Calculations on Co<sub>2</sub>CsCl<sub>5</sub> (Cmmm, No. 65) with r2SCAN+U+rVV10 yield a density of 3.88 g/cm³.
Calculations on Fe<sub>4</sub>BaO<sub>7</sub> (Pm, No. 6) with r2SCAN+U yield a density of 4.66 g/cm³ and an energy above competing phases of 128 meV/atom.
With r2SCAN+rVV10, we obtain for Th<sub>2</sub>KTe<sub>6</sub> (Amm2, No. 38) a density of 6.57 g/cm³, an energy above competing phases of -33 meV/atom, a cohesive energy of 4.49 eV/atom and a states at Fermi level of 0.09 per eV per atom.
With r²SCAN, we obtain for Co<sub>2</sub>VHf (Fm-3m, No. 225) a density of 10.29 g/cm³, an energy above competing phases of 62 meV/atom, a cohesive energy of 5.34 eV/atom and a states at Fermi level of 0.46 per eV per atom.